First-principles data

r²SCAN predicts that V2TaCrNb2C6 [C2, no. 5] (remark: not the ground state; doubtful: the cell and its end members may not have kept one structure) has an enthalpy of mixing ΔH_mix from the Imm2 end members VTaNbC3 and VCrNbC3 of 4.729 meV per atom.